At the DFT-r2SCAN level, a free-standing 2D crystal of Bi$_{2}$Sb$_{2}$S$_{3}$Te$_{3}$ shows an ionization potential of 5.2 eV.
According to DFT-HSE06, the (010) surface of diaspore-type HGaO$_{2}$ (7.4 Å thick) has an ionization potential of 7.7 eV.